Computed values

interstitial N at the Σ5 (210)[001] symmetric tilt grain boundary in CsCl-type NiAl, most stable interstitial site, one solute atom per 0.73 nm² by DFT-r2SCAN (remark: not checked against measurements) → solute segregation energy from a bulk interstitial position in NiAl (negative for binding) -1.76 eV
pristine surface of amorphous InGaZnO4, C atom (in C10H30N5Ta; bonded to 3 H and N; one of 10 alike) of reacted Ta(NMe2)5 (split into C8H24N4Ta (on Ga and O) and C2H6N (on Ga)), coverage 0.86 × 10¹⁴ cm⁻² by r²SCAN+rVV10 (remark: one small patch, and a learned potential made the glass; other products may be lower) → C-H bond length (min) 1.09 Å, d_max(C–H) 1.10 Å, internuclear distance of the carbon-nitrogen bond 1.46 Å, height z (z = 0 at the top heavy atom of the adsorbate-free surface) 1.1 Å